Simulation summary

With PET-MAD-S 1.6 (machine-learned potential), we obtain for hexagonal Ba$_{2}$Zn$_{2}$GeSi (P$\bar{6}$m2) a volume per atom of 27.1 A^3/atom. With r2SCAN+SOC, we obtain for a neutral Ga$_\text{Y}$ center (next to 4 Cu, 1 Ga and 3 Zn) in rhombohedral Y$_{4}$Cu$_{2}$ZnGa (R$\bar{3}$m) (32 atoms/cell) an average DOS within approximately ±0.4 eV of the Fermi level of 0.664 states/eV per atom. Calculations on trigonal SnSiBi$_{2}$Te$_{6}$ (P31m) with r2SCAN+rVV10 yield a formation enthalpy of -0.20 eV/atom. Calculations on the tetragonal PdCrO$_{4}$(100) surface (I4$_{1}$md) (9.5 Å thick film) with MACE-MPA-0 (machine-learned potential) yield a surface energy σ of 0.85 J/m^2.